Calculated properties

formula  case  theory  remark  result
sulfur replacing one silicon atom 4.6 Å beneath the C54-phase TiSi2(131) surface terminated by silicon and titanium  a < b < c setting  rev-vdW-DF2  -  S height above the topmost atoms of the clean surface -4.55 Å; off-site displacement of S 0.04 Å; nearest-neighbor S–Ti distance 2.47 Å; nearest-neighbor S–Si distance 2.67 Å; q_Bader(S) -1.07 e; largest host-lattice atomic displacement u_max 0.17 Å
S at a subsurface interstitial site of Si-terminated TaSi2(10-12)  1.0 sulfur atoms per nm², in the most stable of the sites lying up to 2.15 Å under the surface  rev-vdW-DF2  a host atom moved far off its site; metastable, as a structure with a displaced host atom lies over 1 eV lower  S height above the topmost atoms of the clean surface -2.28 Å; nearest-neighbor S–Si distance 2.24 Å; nearest-neighbor S–Ta distance 2.29 Å; q_Bader(S) -1.38 e